First-principles data

formula, method, result
Im-3m Ta(110) on F-43m InAs(110), r2SCAN+rVV10, shortest nearest-neighbour distance across the interface 2.54 Å; interfacial dipole shift 0.410 eV
Fe3C(110) (Pnma)/NaMgAs(001) (P4/nmm) interface, r2SCAN+rVV10, shortest nearest-neighbour distance across the interface 2.48 Å; interfacial dipole shift 2.63 eV
TiSi2(111) (Fddd)/Na2Te(111) (Fm-3m) interface, r2SCAN+rVV10, shortest nearest-neighbour distance across the interface 2.94 Å; interfacial dipole shift 1.49 eV
FeNi3(111) (Pm-3m)/Al2O3(0001) (R-3c) interface, r2SCAN+rVV10, shortest nearest-neighbour distance across the interface 2.09 Å; interfacial dipole shift 0.906 eV
Ru(0001) (P63/mmc)/InSbS3(001) (Pnma) interface, r2SCAN+rVV10, shortest nearest-neighbour distance across the interface 2.23 Å; interfacial dipole shift 0.523 eV
R-3m Y2C(10-14) on Pm-3m CsCl(100), r2SCAN+rVV10, shortest nearest-neighbour distance across the interface 2.76 Å
Nb3B4(001) (Immm)/CsPbCl3(110) (Pm-3m) interface, r2SCAN+rVV10, shortest nearest-neighbour distance across the interface 2.48 Å; interfacial dipole shift -0.459 eV
TiSe(10-10) (P63/mmc)/LiO(10-12) (P63/mmc) interface, r2SCAN+rVV10, shortest nearest-neighbour distance across the interface 1.74 Å; interfacial dipole shift 0.556 eV